Calculated properties

cubic InAu3 in Fm-3m / DFT (PBEsol) (remark: doubtful: the cell and its end members may not have kept one structure) / alloy formation energy referenced to the Im-3m phases of gold and indium -119.0 meV per atom
tetragonal ZrRh5P in P4/mmm / r2SCAN+SOC / DOS near E_F (about ±0.4 eV) 0.676 states/eV per atom
stannite Cu2ZnSnSe4, Si dopant on a Sn site, sublattice concentration 1/4 / LAK (remark: doubtful: it includes the strain energy of another functional's geometry) / substitutional energy 0.18 eV
tetragonal VNbW2O10 in P4mm, neutral missing O atom (next to 1 V and 1 W), cell size N_atoms = 28 / HISS (remark: doubtful) / calculated max. energy gap near E_F 1.371 eV
Ru5Co7 in P3m1, Ni substituting for Ru (site 4 of 5), 6.67% Ni / DFT (PBEsol) / a 2.587 angstrom / c 24.15 angstrom / average distance from the impurity site to the 12 nearest atoms 2.568 angstrom / per-atom volume change ΔV/V_0 -0.853 %
Ti2Pd3Ag in P4/mmm, (101) surface, 11.0 Å film / DFT (r2SCAN) / DOS near E_F (about ±0.2 eV) 0.949 states/eV per atom
VW2 in I4/mmm, (001) surface, 9.2 Å film / DFT (PBEsol) / DOS near E_F (about ±0.2 eV) 1.542 states/eV per atom
cordierite (Mg2Al4Si5O18), neutral missing Al atom (site 2 of 2), cell size N_atoms = 58 / DFT (r2SCAN) / total spin magnetic moment of the cell 3 μ_B / highest spin moment of any atom 0.722 μ_B
Ti3Bi in Pm-3n / PBEsol+DMFT / max. long-lived d moment (PM state) 0.381 μ_B / max. d-shell μ_inst 1.719 μ_B
orthorhombic GeS2 in Fdd2, Bi dopant on a Ge site (site 1 of 2), sublattice concentration 1/12 / WC / total spin magnetic moment of the cell 1 μ_B / highest spin moment of any atom 0.168 μ_B
rhombohedral MgY2CoO6 in R-3 / DFT (r2SCAN) / net magnetization 0.10 μB/atom
monoclinic Ag2Zn2TeO6(010) in C2/m, film thickness 13.8 Å / mBEEF / EA 4.09 eV
orthorhombic NbRhNi2(001) in Pmmn, film thickness 13.8 Å / hybrid DFT (HSE06) (remark: doubtful: it includes the strain energy of another functional's geometry) / surface energy γ 2.79 J/m2
Ba2Au5Ga in I4mm, (100) surface, 16.3 Å film / hybrid DFT (HSE06) / calculated band-gap energy 0.00 eV
scheelite HfGeO4, Ir dopant on a Hf site, sublattice concentration 1/10 / r2SCAN+rVV10 / substitutional energy 11.86 eV
cubic ordered Sr0.125Ca0.875 in Fm-3m, Na dopant on a Sr site, sublattice concentration 1/4 / DFT (PBEsol) / substitutional energy 0.17 eV
orthorhombic TiV2Si6 in C222, neutral missing Si atom (next to 5 Si, 3 Ti and 2 V), cell size N_atoms = 36 / DFT (r2SCAN) / DOS near E_F (about ±0.4 eV) 0.416 states/eV per atom
tetragonal V2Te in P4/nmm, Br dopant on a Te site, sublattice concentration 1/8 / r2SCAN+D3(BJ) / a 3.207 angstrom / c 10.35 angstrom / average distance from the impurity site to the 9 nearest atoms 2.884 angstrom / per-atom volume change ΔV/V_0 -0.547 %
hexagonal LaCu2Al3 in P6/mmm, Co dopant on a Cu site, sublattice concentration 1/18 / hybrid DFT (HSE06) / DOS near E_F (about ±0.4 eV) 0.260 states/eV per atom
monoclinic RbCuCl3 in C2/c, neutral Li interstitial, 40-atom supercell, elemental reference states / hybrid DFT (HSE06) (remark: doubtful: it includes the strain energy of another functional's geometry) / defect formation enthalpy ΔH_f -2.40 eV
Zr2Al3 in Fdd2, Ni substituting for Al (10-fold site), 1 in 18 / hybrid DFT (HSE06) / DOS near E_F (about ±0.4 eV) 0.478 states/eV per atom
rhombohedral KClF2 in R-3m / hybrid DFT (HSE06) / calculated max. energy gap near E_F 5.147 eV / calculated occupied-unoccupied gap 5.147 eV
trigonal Ta2N in P-31m, F dopant on a N site (site 1 of 2), sublattice concentration 1/9 / r2SCAN+SOC / substitutional energy 3.01 eV
triclinic NaScAsPO7 in P1 / DFT (PBEsol) / NaScAs2O7–NaScP2O7 mixing energy (C2 endmembers as reference) 2.613 meV per atom